Compound	Case	Method	Remark	Result
SiMe3F adsorbed on Si(100)-(2×1), with one H on each dimer atom	coverage 0.85 × 10¹⁴ cm⁻², molecular state	r2SCAN+rVV10	-	closest nonbonded H···H contact between adsorbate and surface 2.29 Å
pyrrole adsorbed on Si0.5Ge0.5(100)-(2×1), with one H on each dimer atom	coverage 0.82 × 10¹⁴ cm⁻², molecular state	r2SCAN+rVV10	one random arrangement of the alloy	closest nonbonded H···H contact between adsorbate and surface 1.94 Å
HCOOH adsorbed on H-terminated Ge(100)-(2×1) with one H per dimer atom	coverage 0.78 × 10¹⁴ cm⁻², molecular state	r2SCAN+rVV10	-	closest nonbonded H···H contact between adsorbate and surface 1.75 Å; maximum change in C–O bond length upon adsorption -0.013 Å; maximum change in O–H bond length upon adsorption 0.009 Å; maximum change in C–H bond length upon adsorption 0.000 Å
HNMe2 adsorbed on TiN(111), with a full layer of NH in the places of the next N	coverage 1.08 × 10¹⁴ cm⁻², molecular state	r2SCAN+rVV10	an idealized termination	closest nonbonded H···H contact between adsorbate and surface 1.99 Å
GeEt4 adsorbed on hydroxylated α-Al2O3(0001), with 15.3 bridging OH per nm²	coverage 0.73 per nm², intact	r2SCAN+rVV10	-	closest nonbonded H···H contact between adsorbate and surface 1.93 Å
HCl* on diamond(100)-2×1 with singly H-terminated dimer atoms	coverage 0.99 × 10¹⁴ cm⁻², molecular state	r2SCAN+rVV10	-	closest nonbonded H···H contact between adsorbate and surface 2.15 Å; maximum change in Cl–H bond length upon adsorption 0.006 Å
HexSH adsorbed on β-Si3N4(0001) with 6.0 NH2 and 6.0 NH per nm²	coverage 0.67 × 10¹⁴ cm⁻², molecular state	r2SCAN+rVV10	-	closest nonbonded H···H contact between adsorbate and surface 2.02 Å
Ta(NMe2)5 adsorbed on amorphous SiO2 with 4.1 Si-CH3 per nm²	coverage 0.69 per nm², intact	r2SCAN+rVV10	one small patch, and a learned potential made the glass	closest nonbonded H···H contact between adsorbate and surface 1.97 Å; maximum change in Ta–N bond length upon adsorption 0.016 Å